{"compound": "amorphous phase of InGaZnO4 (270 K/ps quench)", "system": "O atom (of a hydroxyl; neighbours Zn at 2.05 Å (which has 4 O), Ga at 2.06 Å (5 O), In at 2.59 Å (6 O); H at 0.976 Å; 0.98 Å from the defect) at interstitial H (charge +1; as a hydroxyl; nearest metals Ga at 2.4 Å, Zn at 2.5 Å, Zn at 2.6 Å, In at 2.9 Å and Zn at 2.9 Å)", "method": "LAK on r2SCAN geometries", "remark": "such values missed their lab check; a learned potential made the glass; includes a lasting rearrangement of the glass", "¹⁷O NMR quadrupolar coupling parameter C_Q [MHz]": -5.41, "EFG asymmetry parameter η": 0.58}
{"compound": "wurtzite GaN", "space_group": "#186", "system": "pair made of arsenic incorporated on the nitrogen sublattice and arsenic incorporated on the nitrogen sublattice, charge 0, atom: N with 4 Ga at 1.91 to 1.95 Å, 3.4 Å from the defect", "method": "PBEsol ΔSCF on r2SCAN geometries", "remark": "such values missed their lab check", "ΔEB(N 1s) relative to the perfect crystal [eV]": -0.11}
{"compound": "0.25 ML O(hcp)/Ru(0001)-(2×2)", "system": "Cl atom (bonded to Si, and to Ru of the surface) of intact adsorbed SiH3Cl, surface concentration Γ = 0.99 nm⁻²", "method": "r2SCAN ΔSCF on r2SCAN+rVV10 geometries", "remark": "its lab check passed, but had no case like this; at best metastable, as a reacted form is lower", "Cl 2p3/2 core-electron binding energy (CEBE) from EF on a scale anchored to one measured line [eV]": 200.01}
{"compound": "gaseous SiHBr2I", "system": "name: dibromoiodosilane", "method": "ωB97M-V//ωB97X-D3(BJ)", "remark": "not checked against measurements", "AEA [eV]": 1.16, "first VDE of the corresponding monoanion [eV]": 2.69}
{"compound": "gas-phase reaction AlEt3 + H2O → AlEt2(OH) + C2H6", "method": "ωB97M-V//PBE0-D3(BJ)", "remark": "not checked against measurements; the reactants first form a complex; the barrier from the reactants' complex may be much higher", "enthalpy of activation, ΔH‡, at T = 298 K for a single step, with separated reactants as the zero of enthalpy [kJ mol⁻¹]": -16.0, "ΔG^‡ at 298 K, 1 bar for one step, referenced to isolated reactants [kJ mol⁻¹]": 31, "ΔG^‡ at 500 K, 1 bar for one step, referenced to isolated reactants [kJ mol⁻¹]": 62, "ΔG^‡ at 700 K, 1 bar for one step, referenced to isolated reactants [kJ mol⁻¹]": 92}
{"compound": "W", "space_group": "#229", "system": "free-standing 1.28 nm diameter [110] nanowire, longitudinal transport at 300 K, 36 atoms per period, from projections onto atom-centered spheres", "method": "DFT-r2SCAN", "remark": "magnetic here, unlike the bulk, perhaps spuriously; the k-mesh may miscount a channel", "fraction of the ballistic conductance carried by undercoordinated atoms [%]": 82.0}
{"compound": "aqueous Ge-Si scission with F⁻ as the etching species (Ge(SiH3)2(OH)-SiH3 cluster for SiGe)", "system": "3 additional explicit H₂O, etchant at 1 mol L⁻¹, alternative pathway (direct, no adduct) rather than the lowest found", "method": "ωB97M-V/C-PCM//B3LYP-D4", "remark": "this method missed its lab check; rough, as a constrained structure stands in for a saddle; ωB97M-V's barriers for Ge and SiGe are far above those from measured etch rates", "ΔG‡(25 °C, largest rise from reactants or any earlier minimum) [kJ mol⁻¹]": 140.6}
{"compound": "isolated Ar⁰–W⁰ atom pair", "system": "lowest-energy state found, with respect to the isolated atoms", "method": "scalar-relativistic Hartree-Fock", "remark": "not checked against measurements", "interatomic potential energy U(r) at r = 0.7 Å [eV]": 592.4, "interatomic potential energy U(r) at r = 0.8 Å [eV]": 364.9, "interatomic potential energy U(r) at r = 0.9 Å [eV]": 229.3}
{"compound": "isolated Li⁰–Lu⁰ atom pair", "system": "lowest electronic state found, interaction energy divided by the bare nuclear Coulomb repulsion", "method": "scalar-relativistic r2SCAN", "remark": "not checked against measurements", "screening function χ at an internuclear separation of 0.4 Å": 0.0875, "screening function χ at an internuclear separation of 0.45 Å": 0.0706, "screening function χ at an internuclear separation of 0.5 Å": 0.0572, "screening function χ at an internuclear separation of 0.6 Å": 0.0387, "screening function χ at an internuclear separation of 0.7 Å": 0.0273, "screening function χ at an internuclear separation of 0.8 Å": 0.0198}
{"compound": "C", "space_group": "Fd-3m", "system": "F on C's site, net spin 1 μB at charge 0 and 2 μB at charge -1", "method": "DFT-r2SCAN", "remark": "may be a broken-symmetry spin state; this method missed its lab check", "acceptor ionization energy (0/-) [eV]": 2.96, "acceptor level (0/-) below Ec [eV]": 1.40}
{"compound": "gas-phase dissociative ionization e⁻ + Zn(iPr) → Zn⁺ + iPr + 2 e⁻", "method": "r2SCAN-D4//ωB97X-D3(BJ)", "remark": "not checked against measurements", "Eth (thermochemical, 0 K) [eV]": 9.76}
{"compound": "hydroxylated monoclinic ZrO2(-111) slab carrying 4.5 bridging OH groups per square nanometer", "system": "band of the skeletal bend at Zr bonded to seven O (mixed with the skeletal bend at Mo bonded to Cl and four O; 3 modes per cell) at the reacting site after the step O-H* + MoO2Cl2 → O-MoO2Cl* + HCl, in-plane cell area of 1.3 nm²", "method": "DFT-PBEsol", "remark": "such values missed their lab check in r2SCAN+rVV10; the product may have lower forms; less sure, as it couples to atoms that were held", "ω_harm (intensity-weighted mean) [1/cm]": 492}
{"compound": "amorphous In-Ga-Zn oxide (In:Ga:Zn = 4:1:1)", "system": "In atom (with a share of the trapped electrons; neighbours O at 2.11, 2.23, 2.27 and 2.32 Å; nearest metal Zn at 2.53 Å; 2.53 Å from the defect) at interstitial H (charge -1; as a hydroxyl; nearest metals Zn at 2.3 Å, In at 2.5 Å, In at 2.6 Å, In at 2.6 Å and In at 2.8 Å)", "method": "LAK ΔSCF on r2SCAN geometries", "remark": "not checked against measurements; a learned potential made the glass; it may ionize in a larger cell; metals trap two of the electrons, and in HSE06 such forms are almost never as stable as charge +1; without the cell's charged background, about 0.2 eV higher per unit of positive charge", "EB(In 3d) − ⟨EB(In 3d, defect-free film)⟩ [eV]": -0.58}
{"compound": "isolated Li⁰–Be⁰ atom pair", "system": "lowest-energy state found, with respect to the isolated atoms", "method": "scalar-relativistic PBE0", "remark": "not checked against measurements", "interatomic potential energy U(r) at r = 2 Å [eV]": 0.059, "interatomic potential energy U(r) at r = 2.2 Å [eV]": -0.321}
{"compound": "gaseous Hf(NCO)⁻", "system": "triplet, anion of: (isocyanato)hafnium", "method": "ωB97X-D3(BJ)", "Hf Hirshfeld charge [e]": -0.47, "Hirshfeld charge on the isocyanato ligand [e]": -0.53, "integrated spin density on the Hf atom (Hirshfeld partitioning)": 1.94, "Hirshfeld spin population on the isocyanato ligand": 0.06}
{"compound": "initially bare Y2O3(111) slab in the bixbyite structure with 6.2 O/nm² removed and 2 Cl added in place of each", "system": "reaction O(surface) + Cl2(g) → 2 Cl(surface) + 1/2 O2(g), surface area of 1.94 nm² per cell", "method": "r2SCAN+rVV10", "remark": "not checked against measurements; a rebuilt layer, which a real surface needn't reach", "mean energy change of the reaction on going from zero to this coverage [eV]": -1.70}